{"formula": "AgC4N3", "sg": "Ima2", "case": "+1.6% (010) biaxial strain", "xc": "r2SCAN+D3(BJ)", "remark": "doubtful", "mh* (harmonic average over directions) [m_0]": 2.819}
{"formula": "MnCa2SbO6", "sg": "C2/m", "xc": "HSE06 hybrid DFT", "remark": "not the ground state", "mh* (harmonic average over directions) [m_0]": 1.119, "highest spin moment of any atom [Bohr magnetons]": 3.486}